Simulation summary

crystal & case & theory & remark & result \\
\hline
clean tungsten (110) surface & reaction Mo(NMe2)4 → C8H23MoN4* + H* (by C-H scission; Mo(NMe2)4 = tetrakis(dimethylamido)molybdenum) at a full inhibitor layer of acetic acid (bound by AcOH → C2H3O2* + ½ H2; 7.4 per nm²), 1.48 nm² cell & optB88-vdW//r²SCAN+rVV10 & not checked against measurements; from a constrained structure, not a true saddle; the inhibitors move aside, over an unknown barrier & ETS relative to the separated reactants 4.27 eV; Ea from the adsorbed state 4.98 eV; change in transition-state energy on inhibition, inhibited minus uninhibited, most favourable site on each surface 7.91 eV \\
a-Si3N4 slab terminated by NH2 (4.3 nm⁻²) and NH (4.3 nm⁻²) & reaction [CH3O3S]* + MoO2Cl2 → Cl* + [CH3O3S]MoO2Cl at a full inhibitor layer of methanesulfonic acid (bound by MeSO3H + NH2* → CH3SO3* + NH3; 3.4 per nm²), less one molecule per cell,, 1.16 nm² cell & ωB97M-V//r²SCAN+rVV10 & not checked against measurements; its edge-sharing tetrahedra may be unusually reactive; one patch of a glass that a learned potential made; the slab has a lower form & ETS relative to the separated reactants 1.28 eV; Ea from the adsorbed state 2.33 eV; reaction energy from the separated reactants to the adsorbed products -0.28 eV; net reaction energy with reactants and products at infinite separation 0.90 eV \\
amorphous SiO2 with 4.1 OH per nm² & reaction [C2H3O2]* + MoOCl4 → Cl* + [C2H3O2]MoOCl3 at a full inhibitor layer of acetic acid (bound by AcOH + OH* → C2H3O2* + H2O; 3.4 per nm²), 1.45 nm² cell & rev-vdW-DF2//r²SCAN+rVV10 & not checked against measurements; an unconfirmed saddle; one patch of a glass that a learned potential made; the slab has a lower form & ETS relative to the separated reactants 0.86 eV; Ea from the adsorbed state 1.72 eV \\
amorphous HfO2 with 6.7 OH/nm² & reaction O-H* + HfCl4 → O-HfCl3* + HCl at a full inhibitor layer of bis(dimethylamino)dimethylsilane (bound by SiMe2(NMe2)2 + H* → SiC4H12N* + C2H7N; 1.7 per nm²), 1.19 nm² cell & ωB97M-V//r²SCAN+rVV10 & not checked against measurements; one patch of a glass that a learned potential made & ETS relative to the separated reactants -0.90 eV; Ea from the adsorbed state 1.62 eV; change in transition-state energy on inhibition, inhibited minus uninhibited, most favourable site on each surface 0.70 eV \\
clean ruthenium (0001) surface & reaction Ru(EtCp)(dmpd) → C14H19Ru* + H* (by C-H scission; Ru(EtCp)(dmpd) = (2,4-dimethylpentadienyl)(ethylcyclopentadienyl)ruthenium) at a full inhibitor layer of aniline (bound by aniline → C6H6N* + ½ H2; 1.9 per nm²), less one molecule per cell,, 1.57 nm² cell & r²SCAN+rVV10 & not checked against measurements & ETS relative to the separated reactants -1.25 eV; Ea from the adsorbed state 0.18 eV; change in transition-state energy on inhibition, inhibited minus uninhibited, most favourable site on each surface 0.40 eV; reaction energy from the separated reactants to the adsorbed products -2.10 eV \\
amorphous Al2O3 with 7.2 OH/nm² & reaction O-H* + Mo(NMe2)4 → O-Mo(NMe2)3* + HNMe2 (Mo(NMe2)4 = tetrakis(dimethylamido)molybdenum), 1.11 nm² cell & r²SCAN+rVV10 & this method missed its lab check on barriers; a lower path may exist; a structure isn't fully relaxed; one patch of a glass that a learned potential made; the slab has a lower form & ETS relative to the separated reactants -1.14 eV \\